Formula & Case & Functional & Remark & Energy of adsorption, negative when adsorption is favorable [eV] \\
\hline
AlMe3 adsorbed on amorphous Si3N4 with 4.3 NH2 and 4.3 NH per nm² & coverage 0.86 per nm², intact & RPA+rSE@PBEsol//r2SCAN+rVV10 & not checked against measurements; one small patch, and a learned potential made the glass; counts from the monomer, though the vapour can be largely dimers; the surface is metastable, as it has a lower form & -1.59 \\